{"compound": "A15 Mo3Al", "space_group": "Pm-3n", "method": "DFT (PBEsol)", "formation energy [eV/atom]": -0.24}